DFT results

r²SCAN ΔSCF on r²SCAN+rVV10 geometries run on hydroxylated monoclinic HfO2 (-111) facet with 2.3 terminal OH and 2.3 μ-OH groups per nm², O atom (bonded to C and Ti, and to Hf of the surface; one of 2 alike) of intact adsorbed Ti(OiPr)4, adsorbed at an areal density of 0.57/nm² (remark: its lab check passed, but had no case like this) finished: core-level O 1s binding energy (from the vacuum level of the adsorbate-free surface, calibrated to one measured line) = 536.11 eV, core-level O 1s binding-energy shift (relative to the substrate's own line) = 0.90 eV, initial-state part of the O 1s shift (relative to the substrate's own line) = 0.48 eV, final-state (screening) part of the O 1s shift (relative to the substrate's own line) = 0.42 eV
r²SCAN ΔSCF on r²SCAN+rVV10 geometries run on α-cristobalite SiO2 (101) with silanol number αOH = 4.9 nm⁻² (single silanols), surface O atom (bonded to Si, and to Zr of the adsorbate; 0.4 Å below the adsorbate-free surface's top heavy atom) beside the adsorbed product of the step O-Zr(NMe2)3* + O → O-Zr(NMe2)2(NMeCH2)* + OH (earlier: Zr(NMe2)4 binds at O-H and loses NMe2 as HNMe2), adsorbed at an areal density of 0.61/nm² (remark: its lab check passed, but had no case like this; the product may have lower forms) finished: core-level O 1s binding energy (from the vacuum level of the adsorbate-free surface, calibrated to one measured line) = 536.16 eV, core-level O 1s binding-energy shift (relative to the substrate's own line) = -1.81 eV, initial-state part of the O 1s shift (relative to the substrate's own line) = -1.05 eV, final-state (screening) part of the O 1s shift (relative to the substrate's own line) = -0.76 eV
r²SCAN ΔSCF on r²SCAN+rVV10 geometries run on hydroxylated (001) face of monoclinic-phase ZrO2 bearing 7.5 bridging OH groups per square nanometer, surface O atom (bonded to H and 2 Zr, and to Al of the adsorbate; 0.1 Å above the adsorbate-free surface's top heavy atom) beside the adsorbed product of the step O-H* + AlCl3 → O-AlCl2* + HCl, adsorbed at an areal density of 0.93/nm² (remark: its lab check passed, but had no case like this; the product may have lower forms) finished: core-level O 1s binding energy (from the vacuum level of the adsorbate-free surface, calibrated to one measured line) = 537.16 eV, core-level O 1s binding-energy shift (relative to the substrate's own line) = 2.14 eV, initial-state part of the O 1s shift (relative to the substrate's own line) = 0.83 eV, final-state (screening) part of the O 1s shift (relative to the substrate's own line) = 1.31 eV
PBEsol ΔSCF on r²SCAN+rVV10 geometries run on hydroxylated wurtzite ZnO(10-10), with 3.0 terminal OH, 3.0 bridging OH and 3.0 H2O per nm², surface O atom (bonded to H and 3 Zn; donating an H bond to O; 1.7 Å below the adsorbate-free surface's top heavy atom) beside reacted acetic acid (split into C2H3O2 (on Zn) and H (on O)), coverage 0.75 per nm² (remark: other products may be lower) finished: core-level O 1s binding energy (from the vacuum level of the adsorbate-free surface, calibrated to one measured line) = 536.38 eV, core-level O 1s binding-energy shift (relative to the substrate's own line) = 1.33 eV